First-principles data

wurtzite AlN with 4.17% Hf on the cation sublattice and 4.17% C on the anion sublattice, unstressed single-domain crystal, disorder represented by a single Al46Hf2C2N46 quasirandom cell by GGA-PBEsol (remark: not checked against measurements) -> e33 piezoelectric coefficient 2.06 C/m², e31 piezoelectric coefficient -0.72 C/m², e15 piezoelectric coefficient -0.30 C/m², effective piezoelectric stress coefficient e31,f of a clamped film -1.41 C/m²
neutral aqueous hydrolysis of TaO(OH)2–OTaO(OH)2 (a cluster mimicking Ta2O5) at the Ta–O bond, neat H₂O, hydrolytic route, 3 added explicit H₂O by B3LYP-D4/C-PCM (remark: this method missed its lab check; the metal has fewer neighbors than in many solids, so may react far more easily than its film; the metal may hold too few waters; ωB97M-V's barriers on metals are below measured ones; forms with a further bridge, which can be much lower, were left out) -> Gibbs free energy increase at 25 °C between the two points that define the ωB97M-V barrier 55.3 kJ mol⁻¹